| formula | system | method | remark | result |
|---|---|---|---|---|
| H/Ge(111) | reaction GaCl3(g) + H* → GaCl2* + HCl(g) (exchange with a surface group; the two bonds swap partners) at a surface Ge atom, cell cross-section 1.25 nm² parallel to the surface | r²SCAN+rVV10 | - | zero-point energy correction to the activation energy from the adsorbed state -0.08 eV; difference in zero-point energy between the transition state and the separated reactants -0.08 eV; ZPE(adsorbed state before reaction) − ZPE(separated reactants) 0.00 eV; zero-point energy correction to the reaction energy from the separated reactants to the separated products -0.03 eV |
| α-quartz SiO2(10-10) with 7.6 vicinal silanols per nm² | reaction O-H* + WF6 → O-WF5* + HF (first ligand exchange), 1.31 nm² cell | r²SCAN+rVV10 | - | zero-point energy correction to the activation energy from the adsorbed state -0.05 eV; difference in zero-point energy between the transition state and the separated reactants -0.04 eV; ZPE(adsorbed state before reaction) − ZPE(separated reactants) 0.01 eV; zero-point energy correction to the reaction energy from the separated reactants to the separated products -0.10 eV |
| 4H-SiC(0001), with one OH on each top Si atom | reaction O-H* + AlMe3 → O-AlMe2* + CH4 (first ligand exchange), 0.98 nm² cell | r²SCAN+rVV10 | on the hexagonally stacked one of this polytype's two terraces | zero-point energy correction to the activation barrier from the adsorbed state -0.09 eV; zero-point vibrational energy (ZPVE) correction to the transition state energy with respect to the isolated reactants -0.01 eV; change in zero-point energy upon adsorption, before any reaction 0.08 eV; zero-point energy correction to the reaction energy (separated reactants to separated products) 0.07 eV |
| Si(110), with one H on each top Si atom | etch step I2(g) → I (on the site's neighbour I) + I (on the site's neighbour Si), with the surface's Si-Si (the named bond) parted (the first reaction of I2 near the Si-Si chain bond of (*Si)(*SiH)SiI2; once the site has reacted with 1 HI), 1.25 nm² cell | r²SCAN+rVV10 | - | ZPE correction to the activation energy from the adsorbed state -0.05 eV; zero-point correction to the barrier measured from the separated reactants -0.05 eV; ΔE_ZPE of adsorption into the pre-reaction state 0 eV; ΔE_ZPE for forming the product from the separated reactants 0.01 eV |
| β-Si₃N₄(0001) functionalized with 6.0 NH₂ and 6.0 NH per square nanometer | reaction N-ZrCl2(NH2)* + NH3 → N-ZrCl(NH2)2* + HCl (co-reactant's ligand exchange; following N-H* + ZrCl4 → N-ZrCl3* + HCl and then N-ZrCl3* + NH3 → N-ZrCl2(NH2)* + HCl; the grafted Zr is bonded to one N and three NH2 of the surface), calculated in a cell of 1.50 square nanometers | r²SCAN+rVV10 | - | zero-point energy correction to the activation barrier from the adsorbed state -0.06 eV; zero-point vibrational energy (ZPVE) correction to the transition state energy with respect to the isolated reactants 0.00 eV; change in zero-point energy upon adsorption, before any reaction 0.06 eV; zero-point energy correction to the reaction energy (separated reactants to separated products) -0.10 eV |
| bare zinc-blende ZnS(110) | etch step HCl(g) → Cl (on 1 Zn) + H (on 1 S), with the surface's Zn-S parted (HCl splitting its H-Cl bond, starting over Zn and S), computational cell spanning 1.22 nm² in the surface plane | r²SCAN+rVV10 | - | ZPE correction to the activation energy from the adsorbed state -0.07 eV; zero-point correction to the barrier measured from the separated reactants -0.04 eV; ΔE_ZPE of adsorption into the pre-reaction state 0.04 eV; ΔE_ZPE for forming the product from the separated reactants 0.05 eV |
| bare Rh(111) | reaction WCl4* → WCl3* + Cl* (further dissociation; following WCl5 → WCl4* + Cl*; the grafted W is bonded to four Rh of the surface), 0.99 nm² cell | r²SCAN+rVV10 | r2SCAN+rVV10's magnetism here may be an artefact | change in activation barrier due to zero-point energy -0.01 eV |
| amorphous InGaZnO₄ with an OH coverage of 6.9 nm⁻² | etch step *Zn + *OH + HF(g) → *Zn-F + H2O(g) (HF turning OH into H2O, with its F going to Zn), simulation cell with a 1.16 nm² cross-section parallel to the surface | r²SCAN+rVV10 | one patch of a glass that a learned potential made; the saddle covers only part of the step; the surface is metastable, as it has a lower form | zero-point correction to the activation barrier from the adsorbed state -0.01 eV; ΔZPE‡ (separated reactants → TS) 0.03 eV |
| clean GaAs (110) facet | reaction PH2C(CH3)3(g) → PHC(CH3)3* + H* (dissociative adsorption; PHC(CH3)3 goes to the As atom and H to the Ga atom) at two top atoms that face each other across a trough (bare Ga and bare As), cell cross-section 1.35 nm² parallel to the surface | r²SCAN+rVV10 | - | zero-point energy correction to the activation energy from the adsorbed state -0.08 eV; difference in zero-point energy between the transition state and the separated reactants -0.05 eV; ZPE(adsorbed state before reaction) − ZPE(separated reactants) 0.03 eV; difference in zero-point energy between the product and the separated reactants (product minus reactants) -0.03 eV |
| Ge(001) surface with a 2×1 surface unit cell and H termination | reaction SiH2Cl2(g) + H* → SiH2Cl* + HCl(g) (exchange with a surface group; the molecule's Si atom gives one of its own H atoms to the leaving group, and takes the surface's) at a surface Sn atom next to Ge, cell cross-section 2.56 nm² parallel to the surface | r²SCAN+rVV10 | - | zero-point energy correction to the activation energy from the adsorbed state -0.06 eV; difference in zero-point energy between the transition state and the separated reactants -0.04 eV; ZPE(adsorbed state before reaction) − ZPE(separated reactants) 0.02 eV; zero-point energy correction to the reaction energy from the separated reactants to the separated products -0.03 eV |
| (0001) surface of α-Al₂O₃, hydroxylated with 15.3 bridging OH per nm² | reaction O-GaMe2* + H2O → O-GaMe(OH)* + CH4 (co-reactant's ligand exchange; following O-H* + GaMe3 → O-GaMe2* + CH4; the grafted Ga is bonded to one O and one OH of the surface), calculated in a cell of 1.37 square nanometers | r²SCAN+rVV10 | - | zero-point energy correction to the activation barrier from the adsorbed state -0.11 eV; zero-point vibrational energy (ZPVE) correction to the transition state energy with respect to the isolated reactants 0.00 eV; zero-point energy correction to the reaction energy (separated reactants to separated products) 0.06 eV |
| clean (112̄0) AlN | reaction B(C2H5)3(g) → B(C2H5)2* + C2H5* (dissociative adsorption; B(C2H5)2 goes to the N atom and C2H5 to the Al atom) at two bonded surface atoms (bare Al and bare N), calculated in a cell of 1.07 square nanometers | r²SCAN+rVV10 | - | zero-point energy correction to the activation barrier from the adsorbed state -0.04 eV; zero-point vibrational energy (ZPVE) correction to the transition state energy with respect to the isolated reactants -0.04 eV; change in zero-point energy upon adsorption, before any reaction 0.00 eV; ZPE(product) − ZPE(separated reactants) -0.02 eV |
| fluorinated (1̄11) facet of m-HfO₂ carrying 18.3 F per square nanometre | ligand transfer F* + Htfac → tfac* + HF (tfac = trifluoroacetylacetonate), which hands tfac to a top Hf atom (originally bonded to 5 F and 3 O), simulation cell with a 1.31 nm² cross-section parallel to the surface | r²SCAN+rVV10 | the starting site has a lower form; the surface is metastable, as it has a lower form | zero-point correction to the activation barrier from the adsorbed state -0.09 eV; ΔZPE‡ (separated reactants → TS) -0.03 eV; ZPE correction to E_ads before reaction 0.06 eV; zero-point energy correction to the reaction energy, from separated reactants to separated products -0.07 eV |
| adsorbate-free InAs(110) | etch step CH3F(g) → CH3 (on 1 As) + F (on 1 In) (CH3F breaking its C-F bond), computational cell spanning 1.57 nm² in the surface plane | r²SCAN+rVV10 | - | ZPE correction to the activation energy from the adsorbed state -0.04 eV; zero-point correction to the barrier measured from the separated reactants -0.01 eV; ΔE_ZPE of adsorption into the pre-reaction state 0.02 eV; ΔE_ZPE for forming the product from the separated reactants -0.02 eV |
| (2×1)-reconstructed Si₀.₅Ge₀.₅(100) surface with each dimer atom terminated by one chlorine atom | etch step H(g) → H (on the site's neighbour Si), with none of the surface's bonds parted (the first reaction of H• near the Si-Si back bond of (*Si)2SiCl2; once the site has reacted with 1 Cl2), near the site: one Si that starts bonded to Si at 2.33, Si at 2.35, Si at 2.35 and Ge at 2.41 Å, 1.22 nm² cell | r²SCAN+rVV10 | includes the strain of a crowded layer; one random arrangement of the alloy; the saddle may be that of another motion | ZPE correction to the activation energy from the adsorbed state 0.01 eV; zero-point correction to the barrier measured from the separated reactants 0.04 eV |
| adsorbate-free GaN(101̄0) | etch step NF3(g) → 3 F (each on 1 Ga) + N (on 1 N), which frees N2, with the surface's Ga-N formed, and Ga-N and Ga-N parted (NF3 breaking its N-F bond), computational cell spanning 0.99 nm² in the surface plane | r²SCAN+rVV10 | - | ZPE correction to the activation energy from the adsorbed state -0.06 eV; zero-point correction to the barrier measured from the separated reactants -0.02 eV; ΔE_ZPE of adsorption into the pre-reaction state 0.04 eV; ΔE_ZPE for forming the product from the separated reactants 0.01 eV |